{"compound": "W on Ga's site with added H near the interface of amorphous Al2O3 on β-Ga2O3(-201)", "system": "7.0 Å inside β-phase Ga2O3 from interface #1", "method": "DFT (r2SCAN)", "remark": "one site in one model; the passivant doesn't stay bonded at the defect; its depth differs with its charge; not checked against measurements", "(+4/+3) charge-state transition level above the valence-band edge of β-Ga2O3 [eV]": 0.96, "(+3/+2) charge-state transition level above the valence-band edge of β-Ga2O3 [eV]": 1.85, "(+2/+1) charge-state transition level above the valence-band edge of β-Ga2O3 [eV]": 2.81}
{"compound": "adsorbate-free Ir(111) surface", "system": "ordered monolayer of the phosphonic acid C12H24F3O3P (R-PO(OH)2 → RPO3H* + ½ H2, R = 12,12,12-trifluorododecyl), 3.14 molecules/nm², 1 per cell", "method": "BEEF-vdW on rev-vdW-DF2 geometries", "remark": "this kind of calculation missed its lab check; such changes were mostly too negative", "work function change upon coating [eV]": -1.12}
{"compound": "Si(100)-(2×1), with one Cl on each dimer atom", "system": "surface Cl atom (bonded to Ti of the adsorbate; 2.8 Å above the adsorbate-free surface's top heavy atom) beside reacted TiI4 (split into ClI3Ti (with Cl from the slab, with no bond to the surface) and I (on Si)), coverage 0.85 per nm²", "method": "PBEsol ΔSCF on r2SCAN+rVV10 geometries", "remark": "its lab check passed, but had no case like this; other products may be lower", "BE(Cl 2p3/2) relative to E_vac of the surface prior to adsorption (single-line experimental calibration) [eV]": 204.52}
{"compound": "near-interface Ge dangling bond (back-bonds to 2 Ge, 1 O) with its Ge replaced by B, HfO2 on Ge(001)", "system": "depth 0.3 Å in the Ge, lower (001) face against HfO2, interface 2", "method": "HISS", "remark": "one site in one model; shallow levels aren't counted", "charge state of lowest formation energy over the whole Ge band gap [e]": 0.00}